BEEF-vdW on rescaled rev-vdW-DF2 geometries gives subsurface interstitial S under the Si-terminated NbSi2(10-12) surface (1.0 S atoms/nm², most stable site up to 2.15 Å deep) (remark: the same calculation in rev-vdW-DF2 missed its lab check on pure metals; a host atom moved far off its site; metastable, as a structure with a displaced host atom lies over 1 eV lower) an absorption energy (S taken from gaseous H2S minus H2, negative if exothermic) of 3.21 eV and an energy relative to S on the surface of 5.23 eV.
r2SCAN+rVV10 on rescaled rev-vdW-DF2 geometries gives subsurface interstitial S under the Si-terminated MnP-type RhSi(011) surface (axes b < a < c, 1.3 S atoms/nm², most stable site up to 2.15 Å deep) (remark: the same calculation in rev-vdW-DF2 missed its lab check on pure metals; metastable, as a structure with a displaced host atom lies over 1 eV lower) an absorption energy (S taken from gaseous H2S minus H2, negative if exothermic) of 2.96 eV and an energy relative to S on the surface of 4.00 eV.
RPBE on rescaled rev-vdW-DF2 geometries predicts that interstitial hydrogen beneath the stepped Mo(321) surface (1.8 hydrogen atoms per nm², in the most stable of the sites lying 2.15 to 4.3 Å under the surface) has an absorption energy (H taken from gaseous ½ H2, negative if exothermic) of 0.66 eV.
r2SCAN+rVV10 on rescaled rev-vdW-DF2 geometries predicts that subsurface interstitial O under the Ti(0001) surface (1.9 O atoms/nm², most stable site 2.15 to 4.3 Å deep) (remark: the same calculation in rev-vdW-DF2 missed its lab check on pure metals; magnetic, but relaxed without spin) has an absorption energy (O taken from gaseous H2O minus H2, negative if exothermic) of -3.92 eV and an energy relative to O on the surface of 0.09 eV.
r2SCAN+rVV10 on rescaled rev-vdW-DF2 geometries predicts that γ-TiAl(110), Al termination, with H in a subsurface interstitial site (indices of the four-atom cell, 1.5 H atoms/nm², most stable site 2.15 to 5 Å deep) (remark: the same calculation in rev-vdW-DF2 missed its lab check on pure metals; the slab may have a lower magnetic state) has an absorption energy (H taken from gaseous ½ H2, negative if exothermic) of -0.20 eV and an energy relative to H on the surface of 0.39 eV.
RPBE on rescaled rev-vdW-DF2 geometries predicts that O in a subsurface interstitial site below the N-terminated (10-11) face of TaN in the ε phase (energetically most favourable site up to 2.15 Å into the slab, at 1.2 O atoms per square nanometre) (remark: the same calculation in rev-vdW-DF2 missed its lab check on pure metals; metastable, as a structure with a displaced host atom lies lower) has an absorption energy (O taken from gaseous H2O minus H2, negative if exothermic) of 0.78 eV and an energy relative to O on the surface of 2.75 eV.
r2SCAN+rVV10 on rescaled rev-vdW-DF2 geometries gives O absorbed interstitially just beneath the RuAl(110) surface with Al/Ru termination (1.3 oxygen atoms per nm², in the most stable of the sites lying 2.15 to 4.3 Å under the surface) (remark: the same calculation in rev-vdW-DF2 missed its lab check on pure metals; the slab may have a lower magnetic state) an absorption energy (O taken from gaseous H2O minus H2, negative if exothermic) of 1.28 eV and an energy relative to O on the surface of 2.15 eV.
r2SCAN+rVV10 on rescaled rev-vdW-DF2 geometries gives an interstitial S atom beneath the ZrSi2(021) surface with Si termination (c < a < b axes, S loading 1.6 atoms/nm², preferred subsurface site, depth 0–2.58 Å) (remark: the same calculation in rev-vdW-DF2 missed its lab check on pure metals; metastable, as a structure with a displaced host atom lies over 1 eV lower) an absorption energy (S taken from gaseous H2S minus H2, negative if exothermic) of 2.52 eV and an energy relative to S on the surface of 4.64 eV.
BEEF-vdW on rescaled rev-vdW-DF2 geometries gives P absorbed interstitially beneath the Si-terminated (10-11) surface of hexagonal MoSi2 (1.4 phosphorus atoms per nm², in the most stable of the sites lying 2.15 to 4.3 Å under the surface) (remark: the same calculation in rev-vdW-DF2 missed its lab check on pure metals; metastable, as a structure with a displaced host atom lies over 1 eV lower) an absorption energy (P taken from gaseous PH3 minus 3/2 H2, negative if exothermic) of 4.25 eV and an energy relative to P on the surface of 5.54 eV.
rev-vdW-DF2 predicts that interstitial boron just below the copper (110) surface (energetically most favourable site up to 2.15 Å into the slab, at 1.8 B atoms per square nanometre) (remark: this method missed its lab check on pure metals; a host atom moved far off its site) has an absorption energy (B taken from gaseous BH3 minus 3/2 H2, negative if exothermic) of 0.11 eV and an energy relative to B on the surface of 0.02 eV.
RPBE on rescaled rev-vdW-DF2 geometries predicts that interstitial hydrogen just below the palladium (100) surface (1.6 hydrogen atoms per nm², in the most stable of the sites lying 2.15 to 4.3 Å under the surface) has an absorption energy (H taken from gaseous ½ H2, negative if exothermic) of 0.06 eV.
rev-vdW-DF2 gives subsurface interstitial F under the Ni/Si-terminated NiSi(010) surface (axes b < a < c, 1.7 F atoms/nm², most stable site up to 2.15 Å deep) (remark: this method missed its lab check on pure metals; metastable, as a structure with a displaced host atom lies lower) an absorption energy (F taken from gaseous HF minus ½ H2, negative if exothermic) of 2.30 eV and an energy relative to F on the surface of 3.87 eV.